DFT results

Within DFT-PBEsol, Ti migration by the interstitial mechanism in cubic Y2O3 (Ia-3) (path: the lowest for long-range travel, charge +2) (remark: the supercell may bias an open shell's anisotropy; not checked against measurements) is found to have a dE_m/dε for in-plane biaxial strain, (001) plane (ε > 0 in tension, min. over orientations) of -101 meV/%, a rate of change of the diffusion barrier with equibiaxial tensile strain in the (001) plane, highest value over orientations of 18 meV/%, a lowest (signed) strain coefficient of the migration energy among orientations, under uniaxial tension along [110] of -97 meV/% and a max. dE_m/dε over orientations (uniaxial stress ∥ [110], tensile ε > 0) of 65 meV/%.
Within RPBE//rev-vdW-DF2, Al(iPr-amd)I adsorbed on Al-terminated Ni2Al3(10-11) (iPr-amd: N,N'-diisopropylacetamidinate) (remark: the same calculation in rev-vdW-DF2 missed its lab check; some starts fell apart, so it may be short-lived) is found to have a formation energy E_f with respect to solid aluminum and gaseous CH₄, NH₃, HI and H₂ of 6.41 eV.
Within DD-r2SCAN, a Zn atom occupying a Mg lattice site in rock-salt magnesium oxide (overall spin moment 1 μB when the defect charge is +1, 0 μB when it is 0) (remark: the carrier changes its orbital on the way; from an extrapolated curve; such barriers missed their lab check, and real ones can be far lower) is found to have a classical barrier for hole capture at charge state 0 (configuration-coordinate diagram) of 0.00 eV.
Within r2SCAN+rVV10 with HSE06 band edges, a Mn atom occupying a Cd lattice site in zinc-blende cadmium telluride (remark: this method missed its lab check) is found to have an only thermodynamically stable charge state of 0.00 e.
Within optB88-vdW//rev-vdW-DF2, the reaction MoCp(CO)2(NO)(g) + 1/2 CH3CH(CH3)OH(g) → Mo(s) + 1/2 CpH(g) + 1/2 CH3C(CH3)O(g) + 5/8 CH2CHCCH(g) + 3/2 CO2(g) + 1/2 HCN(g) + 1/4 N2(g) (remark: this method missed its lab check, putting depositions too far uphill) is found to have an electronic reaction energy ΔE_r of 0.90 eV, a ΔG_rxn (200 °C, each gas at 1 bar) of -0.95 eV, a ΔG_rxn (300 °C, each gas at 1 bar) of -1.31 eV and a ΔG_rxn (400 °C, each gas at 1 bar) of -1.66 eV.
A Ta atom occupying a Hf lattice site adjacent to an Y atom occupying a Hf lattice site in m-hafnia (charge +1, spin 1/2, about C1 symmetry, nucleus: O with 3 Hf at 2.03 to 2.15 Å, 2.76 Å from the atom with the most spin) was studied in DFT-HSE06, where its N_p↑ − N_p↓ in the atom's PAW sphere equals 0.050 electrons.
The etch reaction MnCl2(s) + 2 H2O(g) → Mn(OH)2(g) + 2 HCl(g) of MnCl₂ bulk phase (R-3m) was studied in rev-vdW-DF2//r2SCAN+rVV10 (remark: only r2SCAN+rVV10 has a lab check's verdict), where its overall reaction energy per removed atom equals 3.49 eV.
N at a vacancy trap on the Hf sublattice of hafnium diboride (P6/mmm, hexagonal) (N coordinated by 2 B, vacancy formation energy included, N referenced to N₂ gas and removed Hf to elemental Hf) was studied in PBEsol on rescaled r2SCAN geometries (remark: not checked against measurements), where its solution energy without ZPE correction equals 7.44 eV and its energy of dissolution (r2SCAN ZPVE included) equals 7.46 eV.
CC(O)O adsorbed on Ru(10-15) precovered with 14.8 O per nm² (1.35 nm² cell) was studied in r2SCAN+rVV10//rev-vdW-DF2 (remark: the same calculation in rev-vdW-DF2 missed its lab check on clean surfaces; the layer rearranges into a higher form than its reference, and a lower one may exist; the search may have missed a lower arrangement of the layer), where its formation energy E_f with respect to gaseous CH₄, H₂O and H₂ equals 5.83 eV and its weakening of adsorption relative to the clean surface (positive if weaker) equals 3.90 eV.
Within DD-r2SCAN + one-dimensional multiphonon theory with HSE06 coupling, a Zn atom occupying a Zr lattice site in baddeleyite (zirconium dioxide) (overall spin moment 1 μB when the defect charge is -1, 0 μB when it is -2) (remark: one charge is never the lowest (negative U); the carrier changes its orbital on the way; the host also self-traps holes; from an extrapolated curve; other routes probably dominate; such values missed their lab check badly, and real capture can be far faster) is found to have a hole capture cross-section σ_p at 300 K via direct multiphonon emission, defect charge q = -2 before capture of 8e-15 cm².
Within PBEsol on rescaled r2SCAN geometries, an unsupported (100) film with a thickness of 0.44 nm, made of tantalum nitride (Fm-3m, cubic) (2 atomic layers thick, [001] transport direction, T = 300 K) (remark: not checked against measurements) is found to have a ballistic conductance per unit width for a Fermi level shift of -0.2 eV of 8.16 G₀/nm, a ballistic conductance per unit width for a Fermi level shift of -0.1 eV of 8.53 G₀/nm, a ballistic conductance per unit width for a Fermi level shift of +0.1 eV of 9.21 G₀/nm and a ballistic conductance per unit width for a Fermi level shift of +0.2 eV of 9.44 G₀/nm.
Within DFT-HSE06, a near-interface Si vacancy in HfSiO₄/Si(001) (Si side of interface 1 (upper Si(001) face adjoining HfSiO₄), depth 1.8 Å, site with 4 Si neighbors) (remark: one site in one model; shallow levels aren't counted; a nearby site is lower; a lower state of another sort isn't counted; the defect moves or rebonds away from this site; includes a wider rearrangement of the stack) is found to have a stable charge state at the Si VBM of 2 e and an equilibrium defect charge for the Fermi level at E_C of Si of -2 e.
an individual Al ad-atom on Al(111) whose topmost layer has one in four atoms replaced by Ga was studied in RPBE (remark: the same calculation in r2SCAN+rVV10 missed its lab check on metal adatoms; the added element's arrangement is assumed), where its E_b of the adatom relative to the free atom (negative = bound) equals -2.482 eV.
Within transition-state theory on HSE06-D3(BJ)//r2SCAN+rVV10 with a ωB97M-V cluster correction, the etch step (*O)3SiF + CF4(g) → (*O)2SiF2 + *OCF3 (CF4 breaking the Si-O back bond) on a-SiO₂ with 4.1 F atoms/nm² (reacting Si: initial d(Si-F) = 1.56 Å, d(Si-O) = 1.61, 1.62, 1.64 Å, 1.64 Å bond broken, 1.45 nm² supercell) (remark: r2SCAN+rVV10 missed its lab check on barriers; one patch of a glass that a learned potential made; one site of one small amorphous model; the surface is metastable, as it has a lower form) is found to have a log10 of the forward rate per vacant site (s⁻¹) from the gas at a reactant partial pressure of 1 Torr and 25 °C of -55.0, a log10 of the forward rate per vacant site (s⁻¹) from the gas at a reactant partial pressure of 1 Torr and 250 °C of -30.5, a log10 of the forward rate per vacant site (s⁻¹) from the gas at a reactant partial pressure of 1 Torr and 600 °C of -17.2, a log10 k (k in s⁻¹, reaction from the adsorbed state, 25 °C) of -48.3, a log10 k (k in s⁻¹, reaction from the adsorbed state, 250 °C) of -22.5 and a log10 k (k in s⁻¹, reaction from the adsorbed state, 600 °C) of -8.8.
A Ga atom (bonded to 4 O at 1.81 to 1.96 Å) in amorphous In-Ga mixed oxide with a molar In-to-Ga ratio of 3:1 (sample 8, generated by quenching, no defect introduced) was studied in DFT-r2SCAN (remark: such values missed their lab check; a learned potential made the glass), where its ⁷¹Ga quadrupole coupling constant (C_Q) equals 27.8 MHz and its η (EFG) equals 0.09.
the conversion of adsorbed Ir(acac)(CO)₂ into Ir(CH₃C(O)CC(CH₃)O)(CO)₂* and H* on Ir(111) pre-covered with 23.0 B atoms nm⁻² (1.61 nm² cell, acac: acetylacetonate) was studied in optB88-vdW//rev-vdW-DF2 (remark: the same calculation in rev-vdW-DF2 missed its lab check on clean surfaces' barriers; the layer has a lower arrangement that the search missed; the search may have missed a lower arrangement of the layer), where its forward activation barrier from the adsorbed reactant equals 2.44 eV, its E_TS relative to the gas-phase reactant equals -0.11 eV and its coverage-induced shift of the transition-state energy from its clean-surface value, both relative to the gas phase equals 1.67 eV.